Calculated properties

According to transition-state theory on RPBE//r2SCAN+rVV10, the etch step (*O)3SiF + Cl2(g) → (*O)2SiClF + *OCl (Cl2 breaking the Si-O back bond) on α-quartz SiO2(10-10) with 7.6 vicinal silanols per nm² (1.31 nm² cell) (remark: r2SCAN+rVV10 missed its lab check on barriers; a lower path may exist; the reference surface relaxed to a lower form) has a base-10 logarithm of the reaction rate in s⁻¹ per unoccupied site, starting from the gaseous reactant at 1 Torr and 25 °C of -70.2, a base-10 logarithm of the reaction rate in s⁻¹ per unoccupied site, starting from the gaseous reactant at 1 Torr and 250 °C of -39.0 and a base-10 logarithm of the reaction rate in s⁻¹ per unoccupied site, starting from the gaseous reactant at 1 Torr and 600 °C of -22.2.